First-principles data

orthorhombic TaHfN₃ (space group Cmcm), wavelength: 633, thickness: 10 by DFT (r2SCAN) -> reflectance at 633 nm 33 %, negative of the ratio of the real to the imaginary part of the permittivity at 633 nm 0.00, color coordinate L* 64, a* value 2, colour coordinate b* -1, metric chroma (C*) 2